DFT results

Within r²SCAN+rVV10, a short-circuited Ta(001)/Hf$_{0.5}$Zr$_{0.5}$O$_{2}$(001)/Ta(001) capacitor with the film in the ferroelectric Pca2_1 phase (8 cation planes thick, ordered alloy, bcc Ta strained to fit the film, abrupt single-domain model, polarization counted from cubic fluorite, planes counted from the interface that the polarization points away from) (remark: not checked against measurements) is found to have a density of states at the Fermi level in cation plane 7 of 0.015 per eV per cation and a density of states at the Fermi level in cation plane 8 of 0.27 per eV per cation.
Within transition-state theory on r²SCAN+rVV10, tetrakis(dimethylamido)hafnium adsorbed on a full inhibitor layer of C6H6 (bound by C6H6 → C6H6*; 2.5 per nm²), less one molecule per cell, on clean Ru(0001) (in-plane cell area 1.57 nm², pressure of the gas 10 Pa) (remark: not checked against measurements; the inhibitors move aside, over an unknown barrier; with estimated vibrations) is found to have a log10 of the equilibrium fractional coverage by the intact molecule, ignoring reactions (250 °C) of -8.2.